Formula	Space group	System	measured	Method	Remark	Result
HfTa₂Cu₃Zn₆	Cmm2	-	-	PET-OMat-S (machine-learned potential)	-	formation energy from the elements -0.05 eV/atom
MnFe	P4/mmm	-	-	MEAM (force field)	-	E − E(CuPt-type) -5.89 meV/atom
Pt₄S	P4̄2₁c	pressurized to 10 GPa	-	hybrid DFT (HSE06)	-	computed bandgap 0.00 eV
Sc₆TaO₁₂	R3̄	-	-	MACE-MPA-0 (machine-learned potential)	-	elastic stiffness c44 76.48 GPa; polycrystalline Poisson's ratio ν (Hill average) 0.309; isotropic aggregate V_P 7.312 km/s; S-wave velocity of the polycrystalline material 3.846 km/s; θ_D from the mean sound velocity 561.7 K
SrLaZn2Si2	Pmma	-	-	SevenNet-l3i5 (machine-learned potential)	-	bulk modulus K 59 GPa
LaGeBi₂	P4/mmm	-	-	PET-OMat-S (machine-learned potential)	without LO-TO splitting	highest-frequency Γ mode without LO–TO splitting 118 cm-1
RuSe₄	C2/m	-	-	r2SCAN+D3(BJ)	-	density of states N(E) averaged over approximately E_F ± 0.4 eV 0.310 states/eV per atom
LaY₄Ga₅	P4/mmm	-	-	DFT (PBEsol)	-	formation energy from the elements -0.63 eV/atom
BaSr2Ti3O9	P4/mmm	+2% biaxial strain in the (100) plane	-	hybrid DFT (HSE06)	-	computed min. direct gap 3.466 eV
CaNa₂Se₂	P3̄m1	-	-	DFT (PBEsol)	-	CBM effective mass 0.21 mₑ
ordered AgIn₀.₅Ga₀.₅S₂	I4̄2m	-	-	DFT (PBEsol)	-	onset energy of strong light absorption (abs. coeff. 10/μm) 1.918 eV; reflectivity R(λ = 589 nm) 24.37 %; n(589 nm) 2.845; extinction coefficient at 589 nm 0.514; n(193 nm) 2.259; extinction coefficient at 193 nm 1.819
AgTlTe2	I-42d	-	AgTlTe2 (phase not stated): band gap 0.6 eV	DFT (r2SCAN)	-	computed bandgap 0.00 eV
BeCN2	I-42d	-0.75% biaxial strain in the (001) plane	-	DFT (r2SCAN)	-	volume 9.3 Å³ per atom
Ti2VSSe5	P3m1	+1.5% shear strain between [11-20] and [1-100]	-	OFR2	-	computed bandgap 0.00 eV
ordered Sc₄CNSe₁.₅S₀.₅	C2/m	-3% (001) biaxial strain	-	WC	-	density of states N(E) averaged over approximately E_F ± 0.4 eV 0.265 states/eV per atom
AgAl₄	R3̄m	uniaxial strain ∥ [11̄00]: -1.2%	-	HISS	-	volume 16.3 Å³ per atom
Mn₂PtNi₉	P4/mmm	-	-	LDA (VWN)	-	density of states N(E) averaged over approximately E_F ± 0.4 eV 1.477 states/eV per atom; electron spin polarization in an energy window around E_F 0.35 %; highest spin magnetic moment among all atomic sites 2.891 μ_B
SrGaAlSe₄	P4/nbm	-	-	hybrid DFT (HSE06)	-	computed bandgap 2.78 eV
ordered GaAlTe₂.₅Se₀.₅	P1	-	-	DFT (PBEsol)	-	computed min. direct gap 1.051 eV
SrLaPt₂P₂	P3̄m1	-	-	DFT (r2SCAN)	-	density of states N(E) averaged over approximately E_F ± 0.2 eV 0.197 states/eV per atom
Ca2In	P-62m	-	-	hybrid DFT (HSE06)	doubtful	density of states N(E) averaged over approximately E_F ± 0.2 eV 0.355 states/eV per atom
Ta₂Au₉Ni	P4/mmm	-	-	vdW-DF-cx	-	density of states N(E) averaged over approximately E_F ± 0.4 eV 1.110 states/eV per atom
Zr₂Ti₅C₃N₄	R3m	+2.4% (0001) biaxial strain	-	DFT (PBEsol)	-	volume 10.7 Å³ per atom
InAl₂P₂Bi	Imm2	-	-	hybrid DFT (HSE06)	-	ρ 4.780 g/cc; average nearest-neighbour interatomic distance 2.488 Å; lattice constant a 4.127 Å; b-axis length 4.178 Å; c-axis length 17.72 Å; average distance from the Bi site to its 4 nearest neighbors 2.740 Å